r²SCAN+rVV10 gives atomic fluorine (one atom) on freestanding 1L 1H-WSe2 with one vacancy in the top Se sublayer (remark: r2SCAN+rVV10 missed the one such barrier measured; bonds of the sheet break open) an E_TS for permeation (relative to the free atom) of 0.82 eV, an energy of the penetration transition state referenced to ½ F2 of 1.66 eV and an energy at the highest point of the path through the sheet, relative to an adatom on the pristine sheet of 2.34 eV.
optB88-vdW//rev-vdW-DF2 gives AlHF(ads) on Pt(111) (remark: the same calculation in rev-vdW-DF2 missed its lab check; some starts fell apart, so it may be short-lived) a formation energy from bulk Al and gaseous HF of -2.92 eV.